## Si(100)-(2×1) with a monolayer of hydrogen (one H on every dimerized Si), reaction Si-H* + Zr(NEtMe)4 → Si-NEtMe* + ZrH(NEtMe)3 (ligand's swap with surface hydrogen), in-plane supercell area of 1.18 nm²
r2SCAN+rVV10 results
remark: crowded by its periodic images; the saddle covers only part of the step
outward dipole change Δμ per cell (TS − initial surface): 0.46 e Å
TS partial charge on the reacting Si atom (Hirshfeld partitioning): 0.10 e
TS partial charge on the reacting H atom (Hirshfeld partitioning): -0.10 e
TS partial charge on the reacting Zr atom (Hirshfeld partitioning): 0.90 e
TS partial charge on the reacting N atom (Hirshfeld partitioning): -0.23 e